Computed values

Q: What does r2SCAN+rVV10 give for a surface Si atom (bonded to 3 Si, and to N of the adsorbate; 1.8 Å below the adsorbate-free surface's top heavy atom; one of 2 alike) beside reacted Sn(NMe2)4 (split into C4H12Cl2N2Sn (with Cl2 from the slab, with no bond to the surface) and 2 × C2H6N (on Si)) on chlorine-passivated Si(100)-2×1 surface with a single Cl on every dimer atom (0.85 nm⁻² coverage) (remark: other products may be lower)?
A: The shortest Si–Si bond is 2.38 Å, the upper end of the Si–Si bond-length range is 2.42 Å and the Si(surface)-N(adsorbate) bond distance is 1.71 Å.